DFT results

AgTi2As3 (P-4m2)
functional: rSCAN
atomic volume: 17.3 Å3/atom

YRuGeSi2 (Fmm2)
functional: HSE06
atomic volume: 17.4 Å3/atom